First-principles data

Crystal, Symmetry, Case, Theory, Remark, Result
tetragonal Re2Al, I4/mmm, "site-exchange disorder, direction-averaged, atomic motion neglected, long-range order 0.74, ordered limit 1, random limit 0", LDA + Kubo-Greenwood on PBEsol geometries, "not checked against measurements; a cell changed shape, which a film might not allow", residual resistivity ρ0 203 μΩ cm
orthorhombic Ni2Si (dinickel silicide), Pnma, "randomly distributed substitutional Ni on Si sites, 9% of Si sites, equivalent to 3.1 per 100 total lattice sites, no thermal vibrations, isotropic average", r2SCAN + Kubo-Greenwood on PBEsol geometries, not checked against measurements, residual resistivity ρ0 61.4 μΩ cm; specific residual resistivity of the defects ρ0/c 20 μΩ cm per % of sites
tetragonal MoSi2 (molybdenum disilicide), I4/mmm, "randomly distributed substitutional B on Si sites, 5% of Si sites, equivalent to 3.2 per 100 total lattice sites, no thermal vibrations, isotropic average", LDA + Kubo-Greenwood on PBEsol geometries, "not checked against measurements; over 15% unsure, as the sampled cells differ; the extrapolation to zero broadening is over 20% unsure; the cells have too few levels near the Fermi level for a sure extrapolation; may be somewhat high, as the method gives the perfect crystal a resistivity too; the host has few or slow carriers, so it may be off severalfold", residual resistivity ρ0 18.7 μΩ cm; specific residual resistivity of the defects ρ0/c 5.9 μΩ cm per % of sites
cubic RuAl (ruthenium aluminide), Pm-3m, "nitrogen atoms inserted at random interstitial positions, defect-to-lattice-site ratio 6.1:100, frozen ions, orientationally averaged", r2SCAN + Kubo-Greenwood on PBEsol geometries, not checked against measurements, residual resistivity ρ0 28.1 μΩ cm; specific residual resistivity of the defects ρ0/c 4.6 μΩ cm per % of sites